Formula & Symmetry & Method & Remark & Isotropic aggregate V_P [km/s] & Transverse elastic wave velocity in the polycrystal [km/s] & Debye temperature from elastic constants [K] \\
\hline
As₃Ga₄InNSb & Cm & PET-OMAD-S (machine-learned potential) & - & 4.510 & 2.501 & 296.1 \\
InAl2GaPSb3 & Cm & PET-OMat-S (machine-learned potential) & - & 4.352 & 2.453 & 264.3 \\
Mn₆Nb₂TaV₃ & Cmmm & PBEsol & doubtful: it relaxed to a cell whose proportions differ from the given one's by over 8% & 6.481 & 3.351 & 479.0 \\
Ti2TaGe & Fm-3m & MACE-MPA-0 (machine-learned potential) & - & 5.307 & 2.403 & 323.2 \\
AlGaOS₃Zn & P1 & PBEsol & - & 5.346 & 2.964 & 372.3 \\
O₄Y₂Zn & Fd3̄m & MACE-MPA-0 (machine-learned potential) & - & 6.428 & 3.439 & 467.2 \\
Fr₂H₆Pd & Fm3̄m & PET-MAD-S 1.6 (machine-learned potential) & - & 1.805 & 0.963 & 111.6 \\
InGaAlAs3 & Imm2 & PBEsol & - & 4.763 & 2.668 & 304.6 \\
Ag₂Au₇Cu & C2 & PBEsol & - & 3.462 & 1.329 & 176.5 \\
HfIrCoAl & F-43m & PET-OMat-S (machine-learned potential) & - & 4.652 & 2.258 & 306.5 \\
Hf₃InN₄ & Pm3̄m & PBEsol & - & 5.686 & 3.114 & 454.4 \\
GaGeKS₂Se₂ & C2 & PBEsol & - & 3.161 & 1.790 & 196.9 \\
BCu₃La & Pm3̄m & PET-OMAD-S (machine-learned potential) & - & 4.150 & 1.489 & 204.2 \\
Al₃InN₄ & P4̄3m & PBEsol & - & 8.306 & 4.619 & 676.9 \\
GeLi₂MgSSe₃ & P1 & PBEsol & - & 3.972 & 1.989 & 233.1 \\
Hf₈S₂SeTe & Imm2 & PBEsol & - & 4.442 & 2.550 & 309.9 \\
Mo₅Pt & Cmmm & PBEsol & - & 5.612 & 2.528 & 341.9 \\
HfRu₄Sb₄Zr₃ & P4̄3m & PBEsol & - & 4.921 & 2.373 & 290.3 \\
CaCdCu₄O₆ & Pmm2 & HSE06 & - & 4.682 & 2.425 & 351.4 \\
PdPtAgGa & I4/mmm & PBEsol & - & 4.314 & 2.042 & 277.6 \\
MgO2 & Pa-3 & r²SCAN & - & 9.068 & 5.353 & 837.6 \\
GeS₈Sn₃ & C2 & PBEsol & - & 2.671 & 1.524 & 168.6 \\
AgRhS₂ & R3m & PBEsol & - & 4.804 & 2.201 & 284.1 \\
As₃Li₂Ni₄P & Amm2 & PBEsol & - & 4.714 & 1.979 & 274.1 \\